Computed values

Q: What does HSE06-D3(BJ)//r2SCAN+rVV10 with a CCSD(T) cluster correction give for the etch step (*O)3Si(SH) + H2O(g) → (*O)2Si(OH)(SH) + *OH (H2O breaking the Si-O back bond) on (101) surface of α-cristobalite SiO2 with a single-silanol density of 4.9 nm⁻² (1.63 nm² cell) (remark: r2SCAN+rVV10 missed its lab check on barriers)?
A: The activation energy from the adsorbed state is 2.14 eV.